First-principles data

Task: estimate the RPBE result for hexagonal BN in No. 186 (WZ, [0001] tension, other σ_ij = 0) (remark: not checked against measurements).
Answer: engineering tensile strain at peak stress 8.8 %

Task: estimate the RPBE result for hexagonal Co in No. 194 (under [10-11] uniaxial tensile stress) (remark: not checked against measurements).
Answer: engineering tensile strain at peak stress 6.6 %